Calculated properties

When Fr<sub>3</sub>NaO<sub>8</sub> [I-42m] is calculated with r2SCAN, the net spin moment is 0.00 μB/atom.
We ran r2SCAN+rVV10 on C8H7CoNO5 [P-1] and found that its net spin moment is 0.00 μB/atom.